Simulation summary

Crystal; Space group; Case; Method; Remark; Formation energy with Fermi level in mid gap [eV]
Cu8SiSe6; Pmn21; Cu vacancy defect, site 2a at 0 0.09 0, in the growth that favours it most; r2SCAN with HSE06 band edges; By its imaginary polar vibration the perfect crystal would distort at 0 K, and these numbers are for the undistorted form; -0.13
Sc2TeSe2; Immm; native Sc interstitial, in the growth that favours it most; r2SCAN+rVV10 with HSE06 band edges; further charges may be stable; -0.25
Mg2V2O7; P-1; H at an interstitial site, in the growth that favours it most; r2SCAN with HSE06 band edges; further charges may be stable; -0.26
β-Ge3N4; -; As replacing Ge, in equilibrium with the phases into which the crystal would decompose; r2SCAN with HSE06 band edges; -; 1.85